Simulation summary

KRuH2Cl8 in No. 2 by r²SCAN+rVV10 -> H–Cl nearest-neighbor distance 1.31 Å, Ru–Cl nearest-neighbor distance 2.28 Å, K–Cl nearest-neighbor distance 3.36 Å
barium iron molybdenum oxide in No. 71 by r²SCAN+U -> Mo–O nearest-neighbor distance 1.93 Å, Fe–O nearest-neighbor distance 2.12 Å, Ba–O nearest-neighbor distance 2.85 Å